Computed values

* (100)-oriented orthorhombic ZnIrY surface (Cmcm), 4.1 Å thin film: r²SCAN surface energy per unit area 1.4 J m⁻²
* GdPtSi (I41md), (100) surface, 8.2 Å film: r²SCAN magnetization M 2.4 μ_B/atom